When ordered Sc0.5In0.5N [P3m1, trigonal] (under uniaxial strain of -1.2% in the [0001] direction) is calculated with WC, the hole eff. mass (directional harmonic avg.) is 0.591 mₑ.
When C4H12Ag2N4O8Pt [P2_1/c, monoclinic] (under 1.5 GPa) is calculated with rVV10 (remark: doubtful), the hole eff. mass (directional harmonic avg.) is 0.873 mₑ.
When indium gallium zinc oxide (InGaZnO4) [R3m, rhombohedral] ((11-20) plane strained biaxially by +1.5%) is calculated with DFT-PBEsol (remark: doubtful), the hole eff. mass (directional harmonic avg.) is 0.993 mₑ.
We ran DFT-PBEsol on YLuMg2P2O2 [P2/m] and found that its hole eff. mass (directional harmonic avg.) is 0.594 mₑ and its median energy of optical transitions is 4.960 eV.
When LaLuV2O8 [I-4m2, tetragonal] ((100) plane strained biaxially by -1.6%) is calculated with DFT-PBEsol (remark: doubtful), the hole eff. mass (directional harmonic avg.) is 1.465 mₑ.
When Mg6S5Se [C222, orthorhombic] is calculated with DFT-PBEsol (remark: doubtful), the hole eff. mass (directional harmonic avg.) is 0.652 mₑ.
When C4H9PO4S [Pc, monoclinic] is calculated with r2SCAN+D4, the hole eff. mass (directional harmonic avg.) is 1.792 mₑ.
We ran rev-vdW-DF2 on elemental nitrogen (N) [C2/c, monoclinic] (remark: doubtful) and found that its hole eff. mass (directional harmonic avg.) is 4.864 mₑ.
We ran mBEEF on Tl2PbBr4 [C2/m, monoclinic] (under uniaxial strain of -1.2% in the [100] direction) and found that its hole eff. mass (directional harmonic avg.) is 0.583 mₑ.
We ran DFT-r2SCAN on Ge4SnSe2Te3 [R-3m, rhombohedral] (remark: doubtful: the gap is so narrow that the bands may be inverted) and found that its hole eff. mass (directional harmonic avg.) is 0.024 mₑ.
We ran r2SCAN+rVV10 on PbGeBr4 [P2/m] and found that its hole eff. mass (directional harmonic avg.) is 1.017 mₑ and its relative energy E_rel (reference: C2 structure) is 9.48 meV/atom.
When lutetium orthoaluminate (LuAlO3) [R3m, rhombohedral] is calculated with DFT (LDA), the hole eff. mass (directional harmonic avg.) is 0.858 mₑ.